When Ga4TeSeS2 (space group Pm) is calculated with DFT-LDA (remark: doubtful: it includes the strain energy of another functional's geometry), the mixing energy relative to Ga₂SeS and Ga₂TeS in the Pmn21 structure is 6.631 meV per atom.